First-principles data

Q: What does ωB97M-V/SMD//B3LYP-D4 with no outer waters give for aqueous [TiF(OH)2(H2O)3] (octahedral, doublet)?
A: The IAO-derived charge on the titanium atom is 1.38 e, the Knizia IAO charge on the ligated F atom is -0.64 e, the ⟨q_IAO⟩ of the H₂O ligands is 0.14 e, the mean IAO partial charge on the OH ligands is -0.57 e, the max q_IAO(H) is 0.435 e and the spin population on Ti is 0.98.